Calculated properties

At the DFT (r2SCAN) level, Si on Al's site next to interstitial H in α-Al2O3 (R-3c) (net spin 1 μB at charge +1 and 0 μB at charge 0, in a metastable form at charge 0) (remark: one charge is never the lowest (negative U); such barriers missed their lab check, and real ones can be far lower) shows a classical activation energy for electron capture at charge +1, from the CC diagram of 0.17 eV, a Marcus activation energy for electron capture by the defect in charge state +1 of 0.12 eV and an activation barrier for capture of a hole at charge 0, Marcus model of 0.21 eV. At the HISS level, Si on Ga's site next to a vacancy of Ga in InGaZnO4 (P2/m) (with its cations ordered, net spin 1 μB at charge +1 and 0 μB at charge 0) (remark: one charge is never the lowest (negative U); such barriers missed their lab check, and real ones can be far lower) shows a classical activation energy for electron capture at charge +1, from the CC diagram of 0.01 eV, a Marcus activation energy for electron capture by the defect in charge state +1 of 0.01 eV and an activation barrier for capture of a hole at charge 0, Marcus model of 0.04 eV.